| Compound | Space group | Method | Result | observed |
|---|---|---|---|---|
| Ca2LaNbO6 | R3 | HSE06 | theoretical Eg^dir 5.41 eV; theoretical fundamental gap including spin–orbit effects 5.27 eV | - |
| YBr2F | Immm | r2SCAN+rVV10 | theoretical Eg^dir 4.11 eV | - |
| orthorhombic CsCeFeSe₃ | Cmcm, No. 63 | HSE06 | theoretical Eg^dir 1.39 eV | - |
| monoclinic RbKTiO₃ | P2₁/m, No. 11 | HSE06 | theoretical Eg^dir 5.28 eV; theoretical fundamental gap including spin–orbit effects 5.28 eV | - |
| tetragonal RbIn₄I₅ | I4/m, No. 87 | HSE06 | theoretical Eg^dir 2.16 eV; theoretical fundamental gap including spin–orbit effects 2.09 eV; theoretical smallest direct gap including spin–orbit coupling (SOC) 2.09 eV | - |
| monoclinic Ba₂CeAg₂S₅ | C2/m, No. 12 | HSE06 | theoretical Eg^dir 1.68 eV; theoretical fundamental gap including spin–orbit effects 1.30 eV; theoretical smallest direct gap including spin–orbit coupling (SOC) 1.56 eV | - |
| C6H18Cl2N6Pt | P21/c | HSE06 | theoretical Eg^dir 4.33 eV; theoretical fundamental gap including spin–orbit effects 4.25 eV; theoretical smallest direct gap including spin–orbit coupling (SOC) 4.29 eV | - |
| PuHfF6 | Fm-3m | HSE06 | theoretical Eg^dir 0.61 eV | - |
| luzonite-type In₀.₂₅Ga₀.₇₅As | - | GW (G0W0@r2SCAN) | theoretical Eg^dir 1.04 eV; quasiparticle weight at the valence band maximum 0.76; Z_CBM 0.78; theoretical fundamental gap including spin–orbit effects 0.93 eV; theoretical smallest direct gap including spin–orbit coupling (SOC) 0.93 eV | In0.25Ga0.75As (alloy, F-43m): band gap 1.18 eV (film, strained on GaAs, optical measurement) |
| trigonal LiBiSnCl₆ | P-31c, No. 163 | HSE06 | theoretical Eg^dir 3.34 eV; theoretical fundamental gap including spin–orbit effects 2.28 eV; theoretical smallest direct gap including spin–orbit coupling (SOC) 2.28 eV | - |
| triclinic KCo₂PdCl₈ | P-1, No. 2 | HSE06 | theoretical Eg^dir 1.45 eV | - |
| orthorhombic Lu(OH)₂Br | Pnma, No. 62 | r2SCAN+rVV10 | theoretical Eg^dir 4.55 eV | - |